DFT results

Calculations on C on As's site next to a vacancy of Ga in zinc-blende GaAs in F-43m with r²SCAN (remark: C_As–v_Ga can rearrange into a lower defect; v_Ga can rearrange into a lower defect) yield an E_bind for C(As)′ + V(Ga)′ -> (C(As)-V(Ga))′′ (energy cost of separating the pair) of -0.35 eV and an E_bind for C(As)′ + V(Ga)′′ -> (C(As)-V(Ga))′′′ (energy cost of separating the pair) of -0.49 eV.

With HSE, we obtain for the (110) surface of LuO3Y in C2 (top layer O, then YO, O and Y2O, from the bulk band edges) an ionisation energy of 5.94 eV.

With r²SCAN+U, we obtain for O9P2SiV in P4/ncc a convex hull distance ΔE_hull of 6 meV per atom and a density of 3.04 g cm⁻³.

With r²SCAN, we obtain for the (110) surface of FeTi in Pm-3m (top layer FeTi, then FeTi) a mean of the two principal surface stresses (tension positive) of 2.9 N/m.

With r²SCAN+rVV10, we obtain for AgGaSeTe in Cc a Ga–Se nearest-neighbor distance of 2.43 angstrom, a Ga–Te nearest-neighbor distance of 2.61 angstrom and an Ag–Se nearest-neighbor distance of 2.64 angstrom.

Calculations on a random alloy of CuSc0.367Ga0.633O2 in R-3m with HSE yield a calculated electronic band gap of 2.90 eV.

With r²SCAN with HSE06 band edges, we obtain for Li substituting for Zn in P4SiSnZn2 in I-4 (2c site (0, 0.5, 0.25), most favorable growth conditions for this defect) a defect formation enthalpy with the Fermi energy at midgap of 0.30 eV.

Calculations on Al substituting for Be in As4BeGe2Zn in I-42m (defect formation energy minimized over growth conditions) with r²SCAN with HSE06 band edges yield a defect formation enthalpy with the Fermi energy at midgap of 0.17 eV.